gaseous Fe(acac)3, name: tris(acetylacetonato)iron | ωB97M-V//ωB97X-D3(BJ) (remark: spin-contaminated) | C 2p contribution to the hole orbital after ionisation without geometry relaxation 59 % | O 2p contribution to the hole orbital after ionisation without geometry relaxation 36 % | RMS radius of the orbital vacated by vertical ionization 1.7 angstrom
gaseous BH(tBu)2, name: bis(tert-butyl)borane | ωB97M-V//ωB97X-D3(BJ) | C 2p contribution to the hole orbital after ionisation without geometry relaxation 60 % | B 2p contribution to the hole orbital after ionisation without geometry relaxation 19 % | H 1s contribution to the hole orbital after ionisation without geometry relaxation 17 % | RMS radius of the orbital vacated by vertical ionization 2.2 angstrom